Calculated properties

DFT-r2SCAN gives the (011) facet of scandium iron silicide ScFe2Si2 [#57] (outermost layer Sc, subsurface Si) a scalar surface stress ½ Tr f (positive if tensile) of 1.1 N/m.

DFT-HSE06 gives Sn on Sb's site in Na3SbO3 [I-43m] (remark: further charges may be stable) a charge-state transition level (-1/0) referenced to the VBM of 1.84 eV and a charge-state transition level (-1/0) under the CBM of 2.25 eV.

r2SCAN with HSE06 band edges predicts that a Ge-on-Sn antisite in ordered Sn0.5Ge0.5O2 [#65] (growth conditions most conducive to defect formation) has a defect formation energy ΔHD,q (q = +1, EF = EV) of -0.68 eV and a defect formation energy ΔHD,q (q = 0, EF = EV) of -0.10 eV.

DFT-HSE06 predicts that an As-on-O antisite in YZnAsO [#129] has a charge-state transition level (+2/+3) referenced to the VBM of 0.07 eV, a charge-state transition level (+2/+3) under the CBM of 1.73 eV, a charge-state transition level (+1/+2) referenced to the VBM of 0.18 eV, a charge-state transition level (+1/+2) under the CBM of 1.62 eV, a charge-state transition level (0/+1) referenced to the VBM of 0.85 eV and a charge-state transition level (0/+1) under the CBM of 0.94 eV.

DFT-r2SCAN gives O-vacancy-assisted migration of O-site Cl in α-quartz germanium dioxide [#152] (+3 charge state) (remark: The guest and the vacancy have formal charges of one sign, so they may repel, and be kept together only by the definition) a migration energy along [0 0 1] of 2.59 eV, a highest transition-state energy among solute hops of 1.43 eV and a 3D migration energy Em (upper bound) of 2.83 eV.

DFT-HSE06 gives a vacancy on the S sublattice in ordered MgSe0.8S0.2 [#71] (remark: further charges may be stable) a charge-state transition level (+1/+2) referenced to the VBM of 1.96 eV, a charge-state transition level (+1/+2) under the CBM of 0.73 eV, a charge-state transition level (0/+1) referenced to the VBM of 2.13 eV and a charge-state transition level (0/+1) under the CBM of 0.56 eV.

DFT-HSE06 gives a chemically disordered alloy of LaV0.75Cr0.25O3 [#62] a calculated bandgap of 2.70 eV.

DFT-HSE06 gives Mg substituting for Cu next to Mg substituting for Cu in Cu2O (cuprous oxide) [#224] a metastable charge-state transition level (+1/+2) referenced to the VBM of 0.75 eV and a metastable charge-state transition level (+1/+2) under the CBM of 1.28 eV.

DFT-r2SCAN predicts that the (001) surface of NbO2 [I41/amd] (ending in NbO2 over NbO2) has a scalar surface stress ½ Tr f (positive if tensile) of 1.4 N/m.

DFT-HSE06 predicts that the (112) facet of CsSbClF3 [#121] (outermost layer a half layer of Cl, subsurface 2 Cs, from the bulk band edges) has an electron affinity χ of 1.73 eV.

DFT-HSE06 gives a Se-on-Al antisite in ZnAl2Se4 (zinc aluminum selenide) [#82] (2b site (0, 0, 0.5)) a charge-state transition level (0/+1) referenced to the VBM of 1.13 eV, a charge-state transition level (0/+1) under the CBM of 2.16 eV, a charge-state transition level (-1/0) referenced to the VBM of 1.68 eV, a charge-state transition level (-1/0) under the CBM of 1.61 eV, a charge-state transition level (-2/-1) referenced to the VBM of 2.77 eV and a charge-state transition level (-2/-1) under the CBM of 0.53 eV.

DFT-HSE06 gives Ru on C's site in 3C-SiC [F-43m] an E_ZPL (electron capture, initial charge +1) of 1.30 eV, a reorganisation energy λ for electron capture by a centre of charge +1 of 0.83 eV, a ⟨ħω⟩ (e⁻ capture, initial q = +1) of 44 meV and a classical electron capture barrier for charge state +1 of 0.07 eV.

DFT-r2SCAN gives a neutral vacancy on the S sublattice in wurtzite-stannite Ag2ZnGeS4 (Wyckoff position 2a at (0, 0.38, 0.84), S-rich limit) an energy of formation of 1.69 eV.

DFT-r2SCAN predicts that the (10-1) facet of NaNbO2F2 [#14] (outermost layer a half layer of F, subsurface a half layer of F and O, from the bulk band edges) has an electron affinity χ of 4.78 eV.

DFT-r2SCAN gives the (011) facet of intermetallic La4PtAu3 [#25] (outermost layer a half layer of Au, subsurface Au and La and, on the other side, outermost layer a half layer of Au, subsurface La) an average surface energy of the two slab faces of 1.11 J/m2 and a mean direction-averaged surface stress (tensile positive) of 0.4 N/m.

PBE0 gives a H interstitial defect next to Mg substituting for Hf in ferroelectric orthorhombic hafnium oxide (remark: the host may rearrange around Mg_Hf–H_i(+1); the host may rearrange around Mg_Hf(0)) a complex binding energy for Mg_{Hf}^0 + H_{i}^+1 → (Mg_{Hf}–H_{i})^+1 (energy released on pairing) of 0.68 eV.